First-principles data

Within HSE06, a gallium vacancy near the interface of Al2SiO5 with the (0001) surface of GaN (1.5 Å inside GaN from its N-polar (000-1) interface with Al2SiO5 (interface 2), bonded to 4 N) (remark: one site in one model; this method missed its lab check) is found to have a Franck–Condon (vertical) charge transition level, -1 → -2, above the GaN valence band edge of 3.08 eV, a structural relaxation energy after vertical charging, q = -1 to q = -2 of 1.04 eV, a Franck–Condon (vertical) charge transition level, -2 → -1, above the GaN valence band edge of 1.30 eV, a structural relaxation energy after vertical charging, q = -2 to q = -1 of 0.74 eV and a ΔQ (-1/-2) of 2.5 amu^½ Å. Within HSE06 on r2SCAN geometries, InGaZnO4 (R3m) with P on 11.1% of the Zn sites (1.4×10²¹ cm⁻³) (crystal with Ga and Zn in separate layers, periodic array of neutral dopants, at the undoped r2SCAN lattice, site symmetry m, no spin-orbit coupling) (remark: not checked against measurements; the host is distorted throughout the cell; another form is close in energy, and other methods may prefer it; one dopant per cell can't show mixed charge states) is found to have a free-electron count per dopant of 1. Within HSE06, Fe on Ge's site in rutile GeO2 (P42/mnm) (charge 0, spin 1, about D2h symmetry, nucleus: O with 3 Ge at 1.87 to 1.91 Å, 3.45 Å from the atom with the most spin, mean of 4 alike) is found to have an isotropic hyperfine parameter a for ¹⁷O of -1.01 MHz, an A_dip(¹⁷O) (A∥ = A_iso + 2A_dip) of -0.38 MHz, a ¹⁷O quadrupolar coupling constant CQ of 7.96 MHz, an asymmetry parameter η of 0.05, a net spin within the atom's Voronoi cell of 0.001 electrons and a l = 1 component of the spin population in the atom's PAW sphere of 0.001 electrons. (10-10) cleavage through a layer of substitutional Bi on N sites in hexagonal Al1 N1 (P63mc) (wurtzite, 1.62 Bi atoms/nm² (1 per 4 primitive surface cells), charge-neutral supercell, cleaved across an interlayer spacing of 1.79 Å, both faces terminated by Al and N, Bi at the relaxed surface after cleavage) was studied in r²SCAN, where its Bi Bader charge equals -1.62 e, its minimum Bi-Al distance equals 2.61 Å and its Bi height above the topmost host atom equals 1.48 Å. Ga on Si's site next to interstitial C in 4H-SiC (P63mc) (4H polytype, charge 0, spin 1/2, on the quasi-cubic site of Si, about Cs symmetry, nucleus: Si with 4 C at 1.79 to 1.86 Å, 1.79 Å from the atom with the most spin, mean of 2 alike) was studied in r2SCAN on HSE06 geometries (remark: the isotropic part lacks core polarization), where its isotropic hyperfine interaction with the ²⁹Si nucleus equals -89.7 MHz and its ²⁹Si anisotropic hyperfine parameter b (with A∥ = a + 2b) equals -11.3 MHz. Within r2SCAN+rVV10 on r2SCAN geometries, an added Ga atom in a-Ga2O3 (mean of per-cell minimum-energy sites) (remark: not checked against measurements; a learned potential made the glass; charge or spin leaves the guest in some cells; a charge between them is left out, as it didn't stay on the guest) is found to have a transition level (3+/1+) above Ev of 2.00 eV. A Sc substitutional on Hf adjacent to an O vacancy in monoclinic HfO2 (P21/c) (O site in a shell of 3 Hf, mean radius 2.08 Å, charge states +2 and +1 with net moments of 1 μB and 0 μB respectively) was studied in HSE06 (remark: such energies were too low in their lab check), where its vertical PL energy, conduction band electron captured by the defect at q = +2 equals 4.01 eV. gaseous BiF2 (name: bismuth difluoride) was studied in binary-encounter-Bethe (BEB) theory on G0W0 levels//ωB97X-D3(BJ) (remark: not checked against measurements), where its electron collisional ionisation rate coefficient in a Maxwellian plasma with kT_e = 2 eV equals 2e-16 m³/s, its electron collisional ionisation rate coefficient in a Maxwellian plasma with kT_e = 3 eV equals 1.4e-15 m³/s, its electron collisional ionisation rate coefficient in a Maxwellian plasma with kT_e = 5 eV equals 8.4e-15 m³/s and its electron collisional ionisation rate coefficient in a Maxwellian plasma with kT_e = 10 eV equals 4.3e-14 m³/s.